monoclinic W2S3Se (Pm)
functional: DFT-LDA
calculated min. direct gap: 1.547 eV

tetragonal NbTaAs2O10 (P4mm)
functional: DFT (PBEsol)
remark: doubtful: it includes the strain energy of another functional's geometry
energy relative to the composition-weighted average of NbAsO5 and TaAsO5 in their P4/nmm forms: 0.409 meV per atom

orthorhombic NiPtGe2 (100) surface (Pmn21), film 7.2 angstroms in thickness
functional: DFT (PBEsol)
⟨dNN⟩: 2.383 Å
film thickness measured between the outermost atomic centers: 5.625 Å
minimum atomic pair distance r_min: 2.305 Å

monoclinic MoWO6 (Pm)
functional: rev-vdW-DF2
calculated min. direct gap: 2.299 eV

trigonal SnSi5C6 (P31m), neutral Si vacancy (site 1 of 2), periodic cell with 36 atoms
functional: DFT (PBE)
remark: doubtful: the moment doesn't fit the electron count, so bands are partly filled on this k-mesh
calculated widest band gap in the vicinity of the Fermi level: 1.494 eV
calculated energy gap between occupied and unoccupied states: 0.000 eV

rhombohedral Pd4Te7S (R3)
functional: PET-OMat-S (machine-learned potential)
formation enthalpy: -0.28 eV atom⁻¹

orthorhombic W3Nb (010) surface (Cmmm), film 4.5 angstroms in thickness
functional: PET-OMat-S (machine-learned potential)
surface energy: 2.85 J/m²

rhombohedral SnSb2Se2Te2 (R3m), freestanding sheet, 1L
functional: rVV10
remark: doubtful
VBM depth below vacuum: 4.72 eV

rutile TiO2 (P42/mnm), (100) surface, 11.5 Å film
functional: revPBE
remark: doubtful: it includes the strain energy of another functional's geometry
surface energy: 0.52 J/m²
experiment: TiO2 (rutile, P42/mnm): mean surface energy 2.2 J/m² (calorimetry)

rhombohedral In2CTe (R3m)
functional: PET-OMat-S (machine-learned potential)
formation enthalpy: 0.47 eV atom⁻¹

Pd2Ga (Pnma), (001) surface, 7.8 Å film
functional: r2SCAN+rVV10
electronic density of states near the Fermi level (within about 0.2 eV): 0.316 states/eV per atom

tetragonal Ta8B3C (P422)
functional: DFT (PBEsol)
remark: doubtful: the cell and its end members may not have kept one structure
energy relative to the composition-weighted average of Ta2B and Ta2C in their I4/mcm forms: -4.263 meV per atom

PdNiAl3 (P3m1)
functional: PET-OMat-S (machine-learned potential)
bulk modulus B: 127 GPa

beta-manganese dioxide (001) surface, film 5.7 angstroms in thickness
functional: PW91
remark: not the ground state
magnetic moment per atom: 1.00 μB/atom

orthorhombic RuWO4 (100) surface (Cmmm), film 13.5 angstroms in thickness
functional: PET-MAD-S 1.6 (machine-learned potential)
surface energy: 1.51 J/m²

tetragonal Ca4SiGe (101) surface (P4/mmm), film 12.3 angstroms in thickness
functional: PBE0@PBE
VBM depth below vacuum: 3.44 eV

beta-cristobalite SiO2 (I-42d), neutral Cu interstitial, under +1% of biaxial strain in the (001) plane, 24-atom cell
functional: DFT (PBE)
largest displacement of a host atom: 0.044 Å

monoclinic Nb3TaP4 (C2), Pb replacing P (site 3 of 3), on 1 of 16 sublattice sites
functional: revPBE
remark: doubtful: it includes the strain energy of another functional's geometry
substitutional energy: 4.65 eV

CdP2 (Pna21), (010) surface, 11.0 Å film
functional: HSE06@PBE
VBM depth below vacuum: 5.20 eV

orthorhombic titanium orthosilicate (100) surface (Pmn21), film 7.1 angstroms in thickness
functional: DFT (PBE)
VBM depth below vacuum: 5.89 eV

MgSn3O4, freestanding sheet
functional: DFT (PBEsol)
remark: doubtful
E_vac − E_CBM: 2.16 eV

rhombohedral GaInO3 (R-3)
functional: HSE06@PBE
calculated band-gap energy: 3.03 eV
experiment: GaInO3 (β-Ga2O3 type, C2/m): band gap 3.3 eV (approximate)

monoclinic MoW2S6 (Cm), freestanding sheet, 2 monolayers
functional: MACE-MPA-0+D3(BJ) (machine-learned potential)
cleavage energy Ecl: 0.51 J/m²

trigonal AlGaInAs3 (11-20) surface (P3m1), film 6.2 angstroms in thickness
functional: PET-MAD-S 1.6+D3(BJ) (machine-learned potential)
surface energy: 0.84 J/m²

rhombohedral AlInPSb (11-20) surface (R3m), film 4.2 angstroms in thickness
functional: r2SCAN meta-GGA
VBM depth below vacuum: 5.58 eV

hexagonal CuAu (11-20) surface (P-6m2), film 5.7 angstroms in thickness
functional: DFT (PBE)
electronic density of states near the Fermi level (within about 0.2 eV): 0.374 states/eV per atom

Fe2O3 (R-3c), (0001) surface, 8.9 Å film
functional: DFT (PBE)
maximum site-projected spin moment: 3.520 Bohr magnetons

monoclinic W6Ti (110) surface (C2/m), film 4.3 angstroms in thickness
functional: DFT-LDA
remark: doubtful: it includes the strain energy of another functional's geometry
surface energy: 3.97 J/m²

In2SeS (P-3m1)
functional: SevenNet-0+D3(BJ) (machine-learned potential)
minimum optical phonon frequency ω_min at the Γ point (imaginary modes negative): 19.54 cm-1

SnGeSTe (Cm), (010) surface, 8.4 Å film
functional: BLYP
remark: doubtful: it includes the strain energy of another functional's geometry
surface energy: 0.01 J/m²

orthorhombic Sn4Cu (110) surface (Ccce), film 8.3 angstroms in thickness
functional: MACE-MPA-0 (machine-learned potential)
surface energy: 0.36 J/m²

NiPt, (110) film, about 8 Å thick ({100} on the underlying cubic axes), with Al for the outermost Pt
functional: DFT (PBE)
calculated band-gap energy: 0.00 eV